First-principles data

CuAlSiSe4 (I-4)
functional: r2SCAN+D3(BJ)+SOC
calculated Eg: 2.24 eV